Calculations on SrCu2GeSe4 (Ama2) with a calculation of effective masses (r2SCAN on HSE06's structure, without spin-orbit coupling) yield a minimum eigenvalue of the hole effective-mass tensor of 0.46 mₑ, an effective hole mass mh* along the direction of largest mass of 3.89 mₑ, a VB1–VB2 splitting at the VBM of 0.41 eV, a minimum energy separation to the next conduction band for states near the CBM of 0.49 eV, a smallest energy separation to the next band among states near the valence band maximum of 0.24 eV and an energy separation between the CBM and the opposite-spin conduction band edge of 0.00 eV.
Calculations on ScMg3 (Pm-3n) with r²SCAN yield an E_f of 0.15 eV per atom.
Calculations on CaIrB2 (Pnma) with GGA-PBEsol yield a spin polarization of the current (negative for minority spin) of 0.0 %.
Calculations on MgNpO4 (Cmmm) with derived from harmonic phonons (r2SCAN, with PBE+U's Born charges) yield a CV per unit volume at 298 K (r²SCAN, harmonic) of 2.63 MJ/(m³·K).
With r²SCAN, we obtain for Ti2Ag2In (I4/mmm) a V/N of 18.1 Å³ per atom.
With GGA-PBEsol, we obtain for Ba2Sr2Hg (I4/mmm) (wavelength: 555, thickness: 10) a color coordinate a* of 3, a b* (yellowness/blueness) of -1, a C* of 4, a flat-surface absorptance averaged over the solar spectrum of 37 %, a T_vis (daylight, 10 nm thick film) of 46 % and a width of the spectral range with hyperbolic behavior of 0.00 eV.
Calculations on YAuAs (P63/mmc) with r²SCAN yield a mass density of 9.18 g/cm3, an energy relative to competing phases of 155 meV per atom, an E_coh of 4.53 eV per atom and a density of states at the Fermi level of 0.05 per eV per atom.
With r²SCAN, we obtain for Na4GaGe (P4/nmm) an E_f of -0.08 eV per atom.
Calculations on Tl2TiO3 (P21/m) with r2SCAN+rVV10 yield an E_f of -2.06 eV per atom.
With a fit to the RPA's screening (on r2SCAN's bands), we obtain for Ag2In2SiSe6 (Cc) a range-separation parameter of the model dielectric function of 1.20 Å⁻¹.
With GGA-PBE, we obtain for LaAgAuTl (F-43m) an E_f of -0.44 eV per atom.
With r2SCAN+rVV10, we obtain for Y2Ni2In (Cmmm) an E_f of -0.53 eV per atom.
With r2SCAN, static, by perturbation theory, we obtain for GaThSbO6 (P312) a static powder SHG coefficient of 0.96 pm/V and a largest static nonlinear optical coefficient d for parallel polarisations of 1.39 pm/V.
With r²SCAN, we obtain for Ag6In2H (Fm-3m) a total magnetic moment per atom of 0.00 Bohr magnetons per atom.
Calculations on PdPbSb (P213) with r²SCAN yield a mass density of 9.75 g/cm3, an energy relative to competing phases of 60 meV per atom, an E_coh of 3.39 eV per atom and a density of states at the Fermi level of 0.50 per eV per atom.
With r2SCAN+rVV10, we obtain for ZrTi2S6 (R-3) an E_f of -1.59 eV per atom.